DFT results

r²SCAN gives SrMg₄Ga in Cmcm, #63 a quadrupole coupling size (Ga) of 9.72 MHz and a highest NQR line (Ga) of 5.01 MHz.